DFT-r2SCAN run on Ga₃RuMg₂ (R3̄m), Al dopant on a Ga site (Al_{Ga}), sublattice concentration 1/12 finished: unit-cell parameter a = 5.236 Å, cell parameter along the c axis = 12.43 Å, mean dopant-site bond length (CN = 12) = 2.813 Å, atomic volume change ΔΩ/Ω0 = 0.031 %
DFT-r2SCAN run on AlPt₂LaSi (P4/nmm) finished: unit-cell parameter a = 4.293 Å, cell parameter along the c axis = 10.23 Å
DFT-PBEsol run on GaCoRhFe (F4̄3m), Sn dopant on a Ga site (Sn_{Ga}), sublattice concentration 1/8 finished: unit-cell parameter a = 5.851 Å, mean dopant-site bond length (CN = 8) = 2.592 Å, atomic volume change ΔΩ/Ω0 = 1.695 %
DFT-PBEsol run on Ag₂F₅ (C2/c) finished: unit-cell parameter a = 13.71 Å, b-axis length = 5.130 Å, cell parameter along the c axis = 5.964 Å, volumetric mass density = 5.015 g/cc, mean nearest-neighbor separation = 2.074 Å, lattice angle β of the conventional cell = 101.0 °
DFT-r2SCAN run on ZnCuAs (P3̄m1) finished: unit-cell parameter a = 4.027 Å, cell parameter along the c axis = 7.225 Å, volumetric mass density = 6.672 g/cc, mean nearest-neighbor separation = 2.447 Å, minimum interatomic distance = 2.414 Å
r2SCAN+D3(BJ) run on alpha-As₂Se₃, S dopant on a Se site (S_{Se}) (site 1 of 3), sublattice concentration 1/24 finished: unit-cell parameter a = 4.343 Å, b-axis length = 9.971 Å, cell parameter along the c axis = 12.77 Å, mean dopant-site bond length (CN = 2) = 2.264 Å, atomic volume change ΔΩ/Ω0 = -0.465 %
DFT-HSE06 run on Ga4AlAsSb4 (Cm) finished: unit-cell parameter a = 14.19 Å, b-axis length = 4.288 Å, cell parameter along the c axis = 10.48 Å, volumetric mass density = 5.199 g/cc, mean nearest-neighbor separation = 2.584 Å, lattice angle β of the conventional cell = 119.6 °
DFT-r2SCAN run on ZnAg₂ScF₇ (Imm2), Cu dopant on a Zn site (Cu_{Zn}), sublattice concentration 1/4 finished: unit-cell parameter a = 7.411 Å, b-axis length = 10.62 Å, cell parameter along the c axis = 7.791 Å, mean dopant-site bond length (CN = 6) = 2.019 Å, atomic volume change ΔΩ/Ω0 = -0.309 %